DFT results

With r²SCAN shifted to the HSE06 gap, we obtain for monoclinic zinc diarsenide a refractive index at long wavelengths of 3.29, an electronic permittivity of 10.8, a refractive index at 589 nm of 3.73, a birefringence at long wavelengths of 0.257, a birefringence at 589 nm of 0.419 and an onset of direct absorption at 1 per μm of 1.03 eV. Calculations on Cs$_3$K$_2$CuSb$_2$ (R-3m) with r²SCAN+rVV10 shifted to the HSE06 gap yield a refractive index at long wavelengths of 2.50, an electronic permittivity of 6.25, a refractive index at 589 nm of 3.09, a birefringence at long wavelengths of 0.258, a birefringence at 589 nm of 0.576 and an onset of direct absorption at 1 per μm of 2.15 eV.